First-principles data

DFT (LDA) gives the Ag-Cu-Ni-Sn compound AgCu4NiSn2 (space group No. 6) (remark: doubtful: it includes the strain energy of another functional's geometry) a formation enthalpy of 0.01 eV per atom. DFT-PBEsol predicts that HfMoCN (space group No. 156) has a volume of 11.1 Å³/atom.